- Ti₂B₂C (R3̄m): r²SCAN magnetization M 0.0 μB per atom
- NaRhGeO₄ (P4₁22): r²SCAN magnetization M 0.0 μB per atom
- Mg₃BeSe₄ (I4̄2m): r²SCAN+rVV10 magnetization M 0.0 μB per atom
- NiGe (P63/mmc): r²SCAN magnetization M 0.0 μB per atom
- ScHf₃N₄ (Cmmm): r²SCAN magnetization M 0.0 μB per atom
- TiN (P6₃/mmc): r²SCAN magnetization M 0.0 μB per atom
- SiBAs (Imm2): r²SCAN magnetization M 0.0 μB per atom
- Ba(O₂)₃ (C2/c): r²SCAN magnetization M 0.6 μB per atom
- Ba₃MgCd₅As₆ (Pnma): HSE06+D3 magnetization M 0.0 μB per atom
- ZrTiCl₂ (R3m): vdW-DF-cx magnetization M 0.0 μB per atom
- Zr₂Ru₄SnGe (P4/mmm): r²SCAN+rVV10 magnetization M 0.0 μB per atom
- ScHf₂Ta₄Nb₈ (I4/mmm): r²SCAN (remark: the magnetic order is undecided) magnetization M 0.1 μB per atom